Al1 P1 Sb1 Tl1 in P3m1, trigonal / r²SCAN / density of states within about 0.4 eV of the Fermi level 0.164 states/eV per atom
LiCoAs in P4/nmm / PET-OMat-S (machine-learned potential) / volume 14.3 Å³/atom